According to HSEsol, silver dithionate (#11) (remark: doubtful) has a directional harmonic mean hole mass ⟨1/m_h*⟩⁻¹ of 2.017 m₀.
According to PBEsol, KNaTeBr4Cl2 (#5) (remark: doubtful) has a directional harmonic mean hole mass ⟨1/m_h*⟩⁻¹ of 2.915 m₀.
According to r2SCAN, Pb3S2Se (#63) has a directional harmonic mean hole mass ⟨1/m_h*⟩⁻¹ of 0.146 m₀.
At the PBEsol level, ordered LiAlS1.5Se0.5 (#5) shows a directional harmonic mean hole mass ⟨1/m_h*⟩⁻¹ of 0.695 m₀, a G_H of 20.18 GPa, a Young's modulus (Voigt–Reuss–Hill average) of 52.73 GPa, a frequency of the highest optical mode at Γ in the computed cell of 430.2 cm-1, a Poisson's ratio from the Hill-averaged bulk and shear moduli of 0.306 and a longitudinal wave velocity of the polycrystalline aggregate of 5.398 km s⁻¹.